compound	system	method	net atoms-in-molecules (AIM) charge of the adsorbate [e]	adsorbate-induced work function change [eV]	highest unscaled harmonic adsorbate frequency ω_max [cm^-1]
CH2C(CH)CH2 adsorbed on O-precovered Ru(0001) with 12.6 O atoms per nm²	in-plane cell area 1.59 nm²	rev-vdW-DF2	-0.15	-0.60	3151